Simulation summary

monoclinic CoNi in C2/m, no. 12, (0 0 1) facet, t$_{film}$ = 3.8 Å
functional: DFT-PBEsol
mean nearest-neighbor separation: 2.368 angstrom
slab thickness d between the centres of the outermost atoms: 2.087 angstrom
min. internuclear distance: 2.345 angstrom

Ag3In in P63/mmc, (10-10) surface, 10.2 Å film
functional: DFT (r2SCAN)
mean nearest-neighbor separation: 2.892 angstrom
slab thickness d between the centres of the outermost atoms: 8.464 angstrom
min. internuclear distance: 2.864 angstrom

tetragonal Ti$_{2}$CrCo in P4/mmm, no. 123, (1 1 0) facet, t$_{film}$ = 4.2 Å
functional: DFT (r2SCAN)
mean nearest-neighbor separation: 2.367 angstrom
slab thickness d between the centres of the outermost atoms: 2.342 angstrom
min. internuclear distance: 2.365 angstrom

cubic Rh$_{4}$InSe$_{8}$ in F$\bar{4}$3m, no. 216, (0 0 1) facet, t$_{film}$ = 10.5 Å
functional: DFT (r2SCAN)
mean nearest-neighbor separation: 2.449 angstrom
slab thickness d between the centres of the outermost atoms: 8.380 angstrom
min. internuclear distance: 2.351 angstrom

TiAl3N4 in I4/mmm, (100) surface, 4.1 Å film
functional: DFT (r2SCAN)
mean nearest-neighbor separation: 2.002 angstrom
slab thickness d between the centres of the outermost atoms: 2.264 angstrom
min. internuclear distance: 1.979 angstrom

tetragonal Ti$_{2}$As in I4/mmm, no. 139, (0 0 1) facet, t$_{film}$ = 7.0 Å
functional: DFT (r2SCAN)
mean nearest-neighbor separation: 2.604 angstrom
slab thickness d between the centres of the outermost atoms: 4.486 angstrom
min. internuclear distance: 2.597 angstrom

tetragonal HfPdCuSi$_{2}$ in I$\bar{4}$m2, no. 119, (1 0 0) facet, t$_{film}$ = 3.8 Å
functional: DFT (r2SCAN)
mean nearest-neighbor separation: 2.408 angstrom
slab thickness d between the centres of the outermost atoms: 2.256 angstrom
min. internuclear distance: 2.325 angstrom

monoclinic ZrPdGe in P2$_{1}$/m, no. 11, (0 1 0) facet, t$_{film}$ = 7.9 Å
functional: DFT (r2SCAN)
mean nearest-neighbor separation: 2.596 angstrom
slab thickness d between the centres of the outermost atoms: 6.330 angstrom
min. internuclear distance: 2.472 angstrom

tetragonal PbSn$_{2}$SSe$_{2}$ in I4/mmm, no. 139, (1 1 0) facet, t$_{film}$ = 11.8 Å
functional: DFT-PBEsol
mean nearest-neighbor separation: 2.732 angstrom
slab thickness d between the centres of the outermost atoms: 8.790 angstrom
min. internuclear distance: 2.715 angstrom

tetragonal RhPd$_{5}$ in P4/mmm, no. 123, (1 1 0) facet, t$_{film}$ = 5.8 Å
functional: DFT (r2SCAN)
mean nearest-neighbor separation: 2.690 angstrom
slab thickness d between the centres of the outermost atoms: 3.922 angstrom
min. internuclear distance: 2.627 angstrom

V2Mo3Cr4 in P-3m1, (10-10) surface, 14.5 Å film
functional: DFT (r2SCAN)
mean nearest-neighbor separation: 2.467 angstrom
slab thickness d between the centres of the outermost atoms: 13.21 angstrom
min. internuclear distance: 2.248 angstrom

orthorhombic TaNb$_{2}$W$_{2}$Mo in Amm2, no. 38, (0 1 0) facet, t$_{film}$ = 6.8 Å
functional: DFT (r2SCAN)
mean nearest-neighbor separation: 2.733 angstrom
slab thickness d between the centres of the outermost atoms: 4.665 angstrom
min. internuclear distance: 2.678 angstrom

tetragonal Ru$_{2}$IrSi$_{3}$ in P4/mmm, no. 123, (1 1 0) facet, t$_{film}$ = 8.3 Å
functional: DFT (r2SCAN)
mean nearest-neighbor separation: 2.454 angstrom
slab thickness d between the centres of the outermost atoms: 6.380 angstrom
min. internuclear distance: 2.369 angstrom

CoPtNi3 in I4mm, (110) surface, 3.6 Å film
functional: DFT-PBEsol
mean nearest-neighbor separation: 2.352 angstrom
slab thickness d between the centres of the outermost atoms: 1.936 angstrom
min. internuclear distance: 2.295 angstrom

SrScIn, (100) film, about 7 Å thick (on the ordered crystal's own axes), with Sn for the outermost In
functional: DFT-PBEsol
mean nearest-neighbor separation: 3.034 angstrom
separation of the outermost nuclei along the surface normal: 4.802 angstrom
substituent–host nearest-neighbor distance in the film: 2.855 angstrom

orthorhombic NiAuSn$_{2}$ in Pmmn, no. 59, (1 0 0) facet, t$_{film}$ = 7.7 Å
functional: DFT (r2SCAN)
mean nearest-neighbor separation: 2.595 angstrom
slab thickness d between the centres of the outermost atoms: 6.428 angstrom
min. internuclear distance: 2.481 angstrom

tetragonal NbNi$_{2}$Al$_{5}$ in I4/mmm, no. 139, (1 0 0) facet, t$_{film}$ = 7.9 Å
functional: DFT (r2SCAN)
mean nearest-neighbor separation: 2.467 angstrom
slab thickness d between the centres of the outermost atoms: 6.083 angstrom
min. internuclear distance: 2.320 angstrom

tetragonal HfCo$_{2}$Al$_{5}$ in I4/mmm, no. 139, (1 0 0) facet, t$_{film}$ = 7.9 Å
functional: DFT (r2SCAN)
mean nearest-neighbor separation: 2.468 angstrom
slab thickness d between the centres of the outermost atoms: 6.028 angstrom
min. internuclear distance: 2.317 angstrom

Mo2RuNi, (100) film, about 8 Å thick ({110} on the underlying tetragonal axes), with Cu for the outermost Ni
functional: DFT-PBEsol
mean nearest-neighbor separation: 2.576 angstrom
separation of the outermost nuclei along the surface normal: 5.552 angstrom
substituent–host nearest-neighbor distance in the film: 2.600 angstrom

tetragonal UCoP$_{2}$ in P4/nmm, no. 129, (1 0 0) facet, t$_{film}$ = 7.3 Å
functional: DFT-PBEsol
mean nearest-neighbor separation: 2.409 angstrom
slab thickness d between the centres of the outermost atoms: 5.648 angstrom
min. internuclear distance: 2.193 angstrom

tetragonal magnesium germanium nitride (MgGeN$_{2}$) in I$\bar{4}$2d, no. 122, (1 1 0) facet, t$_{film}$ = 6.6 Å
functional: hybrid DFT (HSE06)
mean nearest-neighbor separation: 1.855 angstrom
slab thickness d between the centres of the outermost atoms: 5.274 angstrom
min. internuclear distance: 1.732 angstrom

Hf$_{4}$InC$_{2}$Sb, (11$\bar{2}$0)-oriented film, ~8 Å thick, indexed on the ordered crystal's axes, outermost Sb replaced by As
functional: DFT-PBEsol
mean nearest-neighbor separation: 2.367 angstrom
separation of the outermost nuclei along the surface normal: 7.218 angstrom
substituent–host nearest-neighbor distance in the film: 2.743 angstrom

rhombohedral Ir$_{3}$Co in R$\bar{3}$m, no. 166, (11$\bar{2}$0) facet, t$_{film}$ = 5.4 Å
functional: DFT-PBEsol
mean nearest-neighbor separation: 2.456 angstrom
slab thickness d between the centres of the outermost atoms: 3.782 angstrom
min. internuclear distance: 2.413 angstrom

hexagonal La$_{3}$IrNi$_{2}$Sn$_{3}$ in P$\bar{6}$2m, no. 189, (10$\bar{1}$0) facet, t$_{film}$ = 12.8 Å
functional: DFT (r2SCAN)
mean nearest-neighbor separation: 2.792 angstrom
slab thickness d between the centres of the outermost atoms: 11.49 angstrom
min. internuclear distance: 2.628 angstrom

monoclinic Mg$_{3}$WO$_{6}$ in P2$_{1}$/c, no. 14, (0 1 0) facet, t$_{film}$ = 10.6 Å
functional: hybrid DFT (HSE06)
mean nearest-neighbor separation: 1.906 angstrom
slab thickness d between the centres of the outermost atoms: 10.42 angstrom
min. internuclear distance: 1.774 angstrom

YRu2GeSi in I4mm, (100) surface, 4.2 Å film
functional: DFT (r2SCAN)
mean nearest-neighbor separation: 2.438 angstrom
slab thickness d between the centres of the outermost atoms: 2.860 angstrom
min. internuclear distance: 2.317 angstrom

trigonal Sc$_{2}$HfIr$_{2}$ in P$\bar{3}$m1, no. 164, (11$\bar{2}$0) facet, t$_{film}$ = 8.9 Å
functional: DFT (r2SCAN)
mean nearest-neighbor separation: 2.641 angstrom
slab thickness d between the centres of the outermost atoms: 6.765 angstrom
min. internuclear distance: 2.601 angstrom

W2MoGe3Si3 in I4mm, (110) surface, 4.6 Å film
functional: DFT-PBEsol
mean nearest-neighbor separation: 2.542 angstrom
slab thickness d between the centres of the outermost atoms: 3.110 angstrom
min. internuclear distance: 2.463 angstrom

rhombohedral Ti$_{3}$WRu$_{4}$ in R$\bar{3}$m, no. 166, (11$\bar{2}$0) facet, t$_{film}$ = 10.8 Å
functional: DFT (r2SCAN)
mean nearest-neighbor separation: 2.579 angstrom
slab thickness d between the centres of the outermost atoms: 8.947 angstrom
min. internuclear distance: 2.468 angstrom

tetragonal Al$_{3}$AsSb$_{2}$ in I$\bar{4}$m2, no. 119, (1 0 0) facet, t$_{film}$ = 6.4 Å
functional: hybrid DFT (HSE06)
mean nearest-neighbor separation: 2.559 angstrom
slab thickness d between the centres of the outermost atoms: 4.850 angstrom
min. internuclear distance: 2.453 angstrom

tetragonal CaRhP in I4$_{1}$md, no. 109, (1 0 0) facet, t$_{film}$ = 8.2 Å
functional: DFT (r2SCAN)
mean nearest-neighbor separation: 2.468 angstrom
slab thickness d between the centres of the outermost atoms: 6.629 angstrom
min. internuclear distance: 2.205 angstrom

cubic FeCoAl$_{2}$ in Fm$\bar{3}$m, no. 225, (1 1 0) facet, t$_{film}$ = 6.0 Å
functional: DFT-PBEsol
mean nearest-neighbor separation: 2.430 angstrom
slab thickness d between the centres of the outermost atoms: 4.191 angstrom
min. internuclear distance: 2.383 angstrom